First-principles data

Task: estimate the HSE result for P substituting for S (site 2 of 2) in MgCd2S3 (Immm) (1 in 15).
Answer: theoretical widest gap near the Fermi level 0.950 eV and theoretical gap between filled and empty levels 0.000 eV